{"compound": "Mg3Cd2O5", "space_group": "C2/m, no. 12", "method": "DFT (r2SCAN)", "calculated direct band gap [eV]": 2.392}
{"compound": "In3GaP2As2", "space_group": "Amm2, no. 38", "system": "+2.25% shear, axes [100] and [010]", "method": "RS-DDH", "calculated direct band gap [eV]": 0.584}
{"compound": "Al2PSb", "space_group": "R3m, no. 160", "system": "-4.5% biaxial (10-10) strain at constant perpendicular cell length", "method": "r²SCAN+rVV10", "calculated direct band gap [eV]": 0.711}
{"compound": "MgAg2SiSe4", "space_group": "I-42m, no. 121", "system": "-1.5% strain applied along the [001] axis", "method": "N12-SX", "calculated direct band gap [eV]": 1.906, "energy relative to the unstrained structure [meV per atom]": 0.638, "stress along the uniaxial loading direction (positive for tension) [GPa]": -0.502}
{"compound": "Mg2Sn3S3Se2", "space_group": "R-3m, no. 166", "system": "lattice parameters set to Mg2Pb3S3Se2 values", "method": "M08-HX", "calculated direct band gap [eV]": 2.577}
{"compound": "GaAl4PAs4", "space_group": "Imm2, no. 44", "method": "DFT (PBEsol)", "calculated direct band gap [eV]": 1.411}
{"compound": "Be3ZnSe4", "space_group": "P-43m, no. 215", "method": "M05-2X", "calculated direct band gap [eV]": 5.701}
{"compound": "PtZr3SSe7", "space_group": "P3m1, no. 156", "method": "HSE06+D3(BJ)", "calculated direct band gap [eV]": 1.019}
{"compound": "half-Heusler TiPtGe", "space_group": "F-43m", "method": "WC", "calculated direct band gap [eV]": 1.764}
{"compound": "GaAl5P6", "space_group": "P-4m2", "system": "at 1 GPa", "method": "hybrid DFT (HSE06)", "calculated direct band gap [eV]": 2.264}
{"compound": "Sr2ZnPAs", "space_group": "Cmc21, no. 36", "method": "HSEsol", "calculated direct band gap [eV]": 1.239, "hole effective mass m_h* harmonically averaged over directions [mₑ]": 0.335}
{"compound": "Al4N3P", "space_group": "P-43m, no. 215", "system": "at a pressure of 8 GPa", "method": "hybrid DFT (HSE06)", "calculated direct band gap [eV]": 0.665}
{"compound": "cesium hexafluoroiodate(V) (CsIF6)", "space_group": "R-3, no. 148", "system": "+2% equibiaxial strain in (10-10)", "method": "DFT (PBEsol)", "calculated direct band gap [eV]": 4.092}
{"compound": "Ge3SiO8", "space_group": "Pmmm, no. 47", "method": "vdW-DF-cx", "calculated direct band gap [eV]": 2.527}
{"compound": "Ti2SSeTe2", "space_group": "R3m, no. 160", "method": "rVV10", "calculated direct band gap [eV]": 0.535}
{"compound": "GaAlN2", "space_group": "R-3m, no. 166", "method": "TPSSh", "calculated direct band gap [eV]": 3.899}